a-InGaZnO4 at a low density of 5.53 g/cm³, O atom (bonded to 3 In; 2.65 Å from the defect) at an O vacancy (charge 0; the missing O was bonded to 2 In and 1 Ga; nearest metals In at 1.5 Å, Ga at 1.7 Å, In at 2.5 Å, Zn at 3.2 Å and In at 3.5 Å) | r2SCAN (remark: such values missed their lab check; a learned potential made the glass) | oxygen-17 quadrupolar coupling C_Q: 5.62 MHz | asymmetry parameter η of the electric field gradient tensor: 0.48